rVV10 predicts that TiW2NbSe8 in P-6m2 has a density of states N(E) averaged over approximately EF ± 0.4 eV of 0.391 states/eV per atom, a Hill-averaged shear modulus GH of 25.19 GPa, a Hill-averaged Young's modulus of 64.23 GPa, an elastic constant C11 of 145.8 GPa, an elastic constant C12 of 43.88 GPa and an elastic constant C13 of 12.48 GPa. HISS predicts that Zn_Ga in MnGa2SbO8 in Cmmm (on 1 of 4 sublattice sites) (remark: doubtful: the cell isn't fully relaxed) has a density of states N(E) averaged over approximately EF ± 0.4 eV of 0.055 states/eV per atom, a spin polarisation near the Fermi level of 100 %, a net spin magnetisation per cell of 3 Bohr magnetons and a maximum spin magnetic moment on a single atom of 2.763 Bohr magnetons. AM05 predicts that Y6Co2Zn in Immm has a density of states N(E) averaged over approximately EF ± 0.4 eV of 1.052 states/eV per atom. DFT-r2SCAN gives YTiCu3Pd3 in Pm a density of states N(E) averaged over approximately EF ± 0.4 eV of 0.547 states/eV per atom. HSEsol predicts that O substituting for C (site 1 of 2) in Hf8C4N in R-3m (1 in 8) has a density of states N(E) averaged over approximately EF ± 0.4 eV of 0.292 states/eV per atom. r2SCAN+rVV10+SOC predicts that Y_Zr in HfZrNi2Ge4 in P4mm (on 1 of 4 sublattice sites) has a density of states N(E) averaged over approximately EF ± 0.4 eV of 0.578 states/eV per atom. MS0 predicts that Hf2Zr2N3 in Cm has a density of states N(E) averaged over approximately EF ± 0.4 eV of 0.425 states/eV per atom. r2SCAN+SOC gives Zr8CN7 in P4/mmm a density of states N(E) averaged over approximately EF ± 0.4 eV of 0.295 states/eV per atom. r2SCAN+SOC gives Pb_Ga (next to 6 Ga, 1 Pd and 7 Ru) in Ru5PdGa6 in C2/m (on 1 of 12 sublattice sites) a density of states N(E) averaged over approximately EF ± 0.4 eV of 0.486 states/eV per atom. DFT-PBEsol gives Cs substituting for Ba in BaRhIrSn2 in I-4m2 (1 in 5) a density of states N(E) averaged over approximately EF ± 0.4 eV of 0.399 states/eV per atom. r2SCAN+rVV10 predicts that Mg4Sn3 in Immm has a density of states N(E) averaged over approximately EF ± 0.4 eV of 0.375 states/eV per atom. DFT-r2SCAN gives Mo_V in VPd4Cu3 in Pmma (on 1 of 4 sublattice sites) (remark: doubtful: the cells may be in different spin or electronic states, so their differences needn't come from the stated change) a density of states N(E) averaged over approximately EF ± 0.4 eV of 0.621 states/eV per atom and a net spin magnetisation per cell of 5.373 Bohr magnetons. HISS predicts that Ag2NiAu in Cmmm has a density of states N(E) averaged over approximately EF ± 0.4 eV of 0.331 states/eV per atom. HISS predicts that Hf substituting for Sc in rock-salt ScS in Fm-3m (1 in 16) has a density of states N(E) averaged over approximately EF ± 0.4 eV of 0.428 states/eV per atom. WC gives S_N (site 6 of 8) in ZrTa4Nb3N8 in P3m1 (12.5% S-doped) a density of states N(E) averaged over approximately EF ± 0.4 eV of 0.358 states/eV per atom. r2SCAN+SOC gives neutral Nb_Ta (site 1 of 2) in HfTa2Nb5N8 in P1 (simulation box of 32 atoms) a density of states N(E) averaged over approximately EF ± 0.4 eV of 0.247 states/eV per atom. optB88-vdW gives neutral Cu_i in AuCu6Sn5 in P-6m2 (simulation box of 36 atoms) a density of states N(E) averaged over approximately EF ± 0.4 eV of 0.358 states/eV per atom. DFT-r2SCAN predicts that Ir13AuRh2 in Pmma (mid pair) has a density of states N(E) averaged over approximately EF ± 0.4 eV of 0.919 states/eV per atom. v2-sregTM predicts that Er substituting for Sr in infinite-layer SrCuO2 in P4/mmm (1 in 8) has a density of states N(E) averaged over approximately EF ± 0.4 eV of 0.161 states/eV per atom, a spin polarisation near the Fermi level of -1.71 %, a net spin magnetisation per cell of 3.035 Bohr magnetons and a maximum spin magnetic moment on a single atom of 2.916 Bohr magnetons. OFR2 gives neutral V_Zn in La2Zn2Al3 in P21/m (simulation box of 28 atoms) a density of states N(E) averaged over approximately EF ± 0.4 eV of 0.679 states/eV per atom. DFT (LDA) gives a neutral Ru vacancy (next to 8 Al) in RuCoAl2 in Pmm2 (24-atom cell) a density of states N(E) averaged over approximately EF ± 0.4 eV of 0.587 states/eV per atom. DFT-PBEsol gives neutral B_i in Mn2ZnGa in P4/mmm (simulation box of 32 atoms) a density of states N(E) averaged over approximately EF ± 0.4 eV of 0.563 states/eV per atom, a spin polarisation near the Fermi level of -30.13 %, a net spin magnetisation per cell of 39.49 Bohr magnetons and a maximum spin magnetic moment on a single atom of 2.613 Bohr magnetons. HLE17 gives CoAlSi in P21/m (remark: doubtful: the average over energy may be far from the value at the Fermi level itself, and can even change the other way) a density of states N(E) averaged over approximately EF ± 0.4 eV of 0.455 states/eV per atom. DFT-r2SCAN gives O_N (site 3 of 5) in Nb5V3C3N5 in P3m1 (5% O-doped) a density of states N(E) averaged over approximately EF ± 0.4 eV of 0.468 states/eV per atom. DFT-HSE06 predicts that neutral v_C (next to 2 Al, 1 Ti and 3 V) in TiAlV2C4 in P-1 (simulation box of 32 atoms) has a density of states N(E) averaged over approximately EF ± 0.4 eV of 0.253 states/eV per atom. vdW-DF2 predicts that Sn_In in Ca2Zn4InGa3 in P-4m2 (on 1 of 4 sublattice sites) has a density of states N(E) averaged over approximately EF ± 0.4 eV of 0.349 states/eV per atom. DFT-r2SCAN predicts that Gd_Y (site 2 of 2) in Y6As5S in C2/m (on 1 of 18 sublattice sites) has a density of states N(E) averaged over approximately EF ± 0.4 eV of 0.168 states/eV per atom, a spin polarisation near the Fermi level of 0.12 %, a net spin magnetisation per cell of 7.053 Bohr magnetons and a maximum spin magnetic moment on a single atom of 7.056 Bohr magnetons. TM gives HfTaSe in P4/nmm a density of states N(E) averaged over approximately EF ± 0.4 eV of 0.566 states/eV per atom. AM05 predicts that Ti_Ag in L12 Pt3Ag in Pm-3m (on 1 of 8 sublattice sites) has a density of states N(E) averaged over approximately EF ± 0.4 eV of 0.880 states/eV per atom. DFT-r2SCAN gives Ni substituting for Pd in Pd4Ag3Cu in C2/m (1 in 16) a density of states N(E) averaged over approximately EF ± 0.4 eV of 0.598 states/eV per atom. r2SCAN+rVV10 gives Mo_Cu in B2 PdCu (on 1 of 16 sublattice sites) (remark: doubtful) a density of states N(E) averaged over approximately EF ± 0.4 eV of 0.478 states/eV per atom. DFT-HSE06 gives Ba2MgPd4Sb3 in P-4m2 a density of states N(E) averaged over approximately EF ± 0.4 eV of 0.353 states/eV per atom.